{"formula": "NaSrAg2Te4", "sg": "No. 107", "xc": "r²SCAN+rVV10", "nearest neighbours (Ag–Te) [Å]": 2.85, "nearest neighbours (Te–Te) [Å]": 3.13, "nearest neighbours (Na–Te) [Å]": 3.28, "nearest neighbours (Sr–Te) [Å]": 3.33}
{"formula": "Li2TaNbIr2Al2", "sg": "No. 115", "xc": "DFT (r2SCAN)", "energy above hull [meV/atom]": 0.0, "cohesive energy [eV/atom]": 5.62, "density [g/cm³]": 10.45, "formation energy with spin-orbit coupling [eV/atom]": -0.753}